When a surface Rh atom (bonded to 9 Rh, and to S of the adsorbate; 0.1 Å above the adsorbate-free surface's top heavy atom; one of 3 alike) beside reacted COS (split into CO (on Rh) and S (on Rh)) on bare Rh(111) surface (at a coverage of 1.01/nm²) is calculated with r2SCAN ΔSCF on r2SCAN+rVV10 geometries (remark: its lab check passed, but had no case like this; other products may be lower), the Rh 3d5/2 BE (vs. E_F, one-point calibration to experiment) is 307.09 eV, the binding energy offset of the rhodium 3d5/2 photoemission peak from the substrate's own peak is -0.13 eV, the initial-state component of the Rh 3d5/2 binding energy shift with respect to the substrate line is -0.28 eV and the Rh 3d5/2 final-state shift vs. the substrate line is 0.15 eV.